Within DFT-LDA, InGa5Sb6 (P3m1) (biaxially strained by -1% in the (10-10) plane) is found to have a theoretical band-gap energy of 0.00 eV. Within hybrid DFT (HSE06), Sn3Si7 (R3m) (keeping the Ge3Si7 lattice) is found to have a theoretical band-gap energy of 0.00 eV. Tl3NbS4 (I-43m) was studied in hybrid DFT (HSE06), where its theoretical band-gap energy equals 3.20 eV. Measurements on Tl3NbS4 (I-43m) find an optical gap of 2.5 eV (optical transmittance edge). Within DFT-LDA, B4NP3 (P3m1) is found to have a theoretical band-gap energy of 0.39 eV.